[r2SCAN] Si1 Te4 Tl2 Zn1 (I-42m, #121), (100) surface plane, 8.3 Å thin film: electron affinity = 4.57 eV
[PBEsol] Ba1 In3 Sr2 (P4/mmm, #123), (101) surface plane, 7.7 Å thin film: work function = 2.98 eV
[LDA] Cr2Ta2C3 (C2/m), (110) surface, 8.6 Å film: work function = 3.67 eV
[r2SCAN] Zr2Ag3 (I4/mmm), V substituting for Zr, 1 in 10: substitution energy = 1.06 eV
[rev-vdW-DF2] Nb3Al2C (P4132): calculated gap between filled and empty levels = 0.000 eV
[N12] Cu4 Rh1 Ti1 (F-43m, #216), substitutional Nb impurity at the Ti site, sublattice concentration 1/4: density of states within about 0.4 eV of the Fermi level = 0.591 states/eV per atom
[PET-OMAD-S (machine-learned potential)] C2 Hf1 Ta1 (R-3m, #166), substitutional Zr impurity at the Hf site, sublattice concentration 1/7: substitution energy = 0.09 eV
[r2SCAN+rVV10] NaAlPO4F (C2/c), neutral F vacancy, 48-atom cell: calculated widest gap near the Fermi level = 2.701 eV, calculated gap between filled and empty levels = 1.900 eV
[MS0] Cd1 Hg1 Mg4 Se6 (P1, #1): mean electron mass = 0.21 electron masses
[PBEsol] cubic CaZrF6, (001) surface plane, 8.5 Å thin film: electron affinity = 2.90 eV
[HISS] Al7 Co1 Ta2 Ti2 (Imm2, #44), neutral Ti vacancy (site 1 of 2), calculated in a cell of 24 atoms: density of states within about 0.4 eV of the Fermi level = 0.287 states/eV per atom, spin polarisation near the Fermi level = 2.87 %, net spin moment of the cell = 2.966 μB, largest spin moment on one atom = 1.903 μB
[optPBE-vdW] Sn8As6SeS (Immm) (remark: doubtful: it includes the strain energy of another functional's geometry): energy of mixing from Sn4As3S and Sn4As3Se in the Cmmm structure = 0.853 meV/atom